Within r²SCAN+rVV10//rev-vdW-DF2, the surface reaction Ru(dmbd)(CO)3* -> Ru(CH3C(CH)C(CH2)CH3)(CO)3* + H* over the (0001) facet of Ru precovered with 3.8 CO per nm² (1.59 nm² cell, dmbd: 2,3-dimethylbutadiene) (remark: the same calculation in rev-vdW-DF2 missed its lab check on clean surfaces' barriers; a ligand is bound by another atom than usual; an adsorbed state may be short-lived) is found to have an activation barrier from the adsorbed reactant of 0.35 eV.

the intermediate in the aqueous cleavage of the Si-O bond of Si(OSiH3)(CH3)2-OSiH3 (a cluster model of a low-k organosilicate) by H2F3⁻ (3 further explicit waters, etchant at 1 mol/L, associative path; at this point: adduct) was studied in ωB97M-V/SMD//B3LYP-D4, where its Si-O Wiberg bond order (bond to the leaving group) equals 0.34, its intrinsic atomic orbital charge on the central Si equals 1.70 e, its intrinsic atomic orbital charge on the leaving O equals -0.90 e and its Si-F Wiberg bond order (new bond) equals 0.44.

The band of the Si-H stretch of SiH bonded to three Si (2 modes per cell) beside the reacting site before the step Ge2H6(g) → GeH3* + GeH3* (at two bonded surface atoms (bare Si and bare Ge)) on Si(110) with adsorbed H covering the rest of the surface (A_cell = 1.3 nm²) was studied in r²SCAN+rVV10, where its mean length of the stretching bonds equals 1.496 Å and its Cartesian force constant between the bond's two atoms (along the bond) equals 15.7 eV/Å².

A Si dangling bond (backed by three Si, a centre of the Pb family) (charge 0; spin moment 1 μB; 1.1 Å into the Si from the interface; nearest its centre are Si at 0.0 Å, Si at 2.3 Å and Si at 2.3 Å) in a stack of SiO2/Si(111) was studied in PBEsol on HSE06 geometries (remark: atoms' shifts narrowly missed their lab check; one small model of the interface), where its initial-state Si 2p binding-energy shift caused by the defect (one atom 0.0 Å from the defect's centre) equals 0.26 eV, its initial-state Si 2p binding-energy shift caused by the defect (one atom 2.3 Å from the defect's centre, the lower in value of 2 sorts there) equals 0.01 eV, its initial-state Si 2p binding-energy shift caused by the defect (mean over 2 atoms 2.3 Å from the defect's centre, the higher in value of 2 sorts there) equals 0.08 eV, its initial-state O 1s binding-energy shift caused by the defect (one atom 3.5 Å from the defect's centre) equals 0.03 eV, its initial-state O 1s binding-energy shift caused by the defect (one atom 3.6 Å from the defect's centre) equals -0.02 eV and its initial-state Si 2p binding-energy shift caused by the defect (mean over 4 atoms 3.7 Å from the defect's centre) equals 0.01 eV.